Simulation summary

At the r²SCAN level, La2NiSi2 [#12] shows a K_0 of 72 GPa.
At the r2SCAN+rVV10 level, ZrSnTe3 [#62] shows a conduction-band effective mass of 0.53 m0.
According to r²SCAN, Ba3Zn4Sn4 [#71] has a reflectivity at 450 nm of 50 %, a reflectivity at 550 nm of 55 %, a reflectivity at 633 nm of 52 % and a reflectivity at 650 nm of 52 %.
At the r²SCAN level, Pd12CuGa3 [#123] shows a reflectivity at 450 nm of 59 %, a reflectivity at 550 nm of 61 %, a reflectivity at 633 nm of 63 % and a reflectivity at 650 nm of 64 %.
At the r²SCAN level, Gd3BiSn4O14 [#166] shows a number of electrons in occupied 5d states per Gd atom of 1.1, an occupied Gd 5d band center relative to the valence band maximum of -2.60 eV, a number of electrons in occupied 4f states per Gd atom of 7.1, an occupied Gd 4f band center relative to the valence band maximum of -2.61 eV, a number of electrons in occupied 6s states per Bi atom of 1.9 and an occupied Bi 6s band center relative to the valence band maximum of -7.82 eV.
According to r²SCAN, Ca6Ni2Bi [#71] has a V/N of 29 A^3/atom.
At the r2SCAN shifted to the HSE06 gap level, Ag8GeS6 [Pna21] shows a calculated energy difference ΔE (absorption onset minus band gap) of 0.15 eV, a photon energy at which the direct absorption coefficient reaches 10 μm⁻¹ of 2.88 eV, a direct-transition absorption coefficient α(589 nm) of 4.6 per μm and an ideal solar conversion efficiency of a 0.5 micron thick PV cell without phonon-assisted absorption of 26.6 %.
At the r2SCAN+rVV10 shifted to the HSE06 gap level, C15H10CsNO4 [P21] shows a photon energy at which the direct absorption coefficient reaches 1 μm⁻¹ of 2.96 eV, a calculated energy difference ΔE (absorption onset minus band gap) of 0.09 eV, a photon energy at which the direct absorption coefficient reaches 10 μm⁻¹ of 3.25 eV, a direct-transition absorption coefficient α(589 nm) of 0.00 per μm and an ideal solar conversion efficiency of a 0.5 micron thick PV cell without phonon-assisted absorption of 4.7 %.